Crystal & Symmetry & Method & Result \\
\hline
PmCoH$_6$ & R$\bar{3}$m, rhombohedral & r2SCAN shifted to the HSE06 gap & RI (long-wavelength limit) 2.44; ε$_∞$ 5.94; refractive index at a wavelength of 589 nm 2.56; long-wavelength refractive-index anisotropy 0.056; birefringence at 589 nm 0.071; Abbe value 16 \\
Sc$_3$TiNi$_4$ & P4/mmm, tetragonal & r²SCAN & interband ε$_2$ averaged over 800–2500 nm 26 \\